Calculated properties

| crystal | space group | system | functional | remark | conduction band minimum below the vacuum level [eV] |
|---|---|---|---|---|---|
| Mg3Hf2TiN6 | - | thin (100)-oriented layer, about 13 Å thick, orientation given in the ordered crystal's axes, with calcium in place of the outermost magnesium | r²SCAN | - | 1.71 |
| Zr3SSe5 | P31m, trigonal | 2D form, 1 monolayer | LDA | doubtful | 5.47 |
| (110) Rb2PtH6 surface | Fm-3m, cubic | 8.9 Å slab | r²SCAN | - | 1.38 |
| Hf3TiS4Se4 | Pm, monoclinic | 2D form, 2L | r2SCAN+D3(BJ) | - | 5.44 |
| (11-20) HgSnS surface | P3m1, trigonal | 7.9 Å slab | HSE06 | - | 3.46 |
| InSbS4 | P2/m | sheet, 2 layers | r2SCAN-L | - | 5.88 |
| InAlSe3 | R3m | sheet, 1 layer | TASK | doubtful | 4.46 |
| (101) SrBe2P2 surface | I4/mmm, tetragonal | 10.5 Å slab | LDA | - | 4.25 |
| SrO | - | thin (10-11)-oriented layer, thickness ~15 Å, Se replacing the outermost O atoms | r2SCAN-L | - | 5.25 |
| (11-20) CdInPS surface | R3m, rhombohedral | 6.2 Å slab | HSE06 | - | 3.80 |
| Ba2MgS2I2 | I4/mmm | (100) surface, 7.4 Å film | TM | - | 2.51 |
| (100) Y2S2Se surface | Immm, orthorhombic | 12.0 Å slab | PBEsol | - | 3.33 |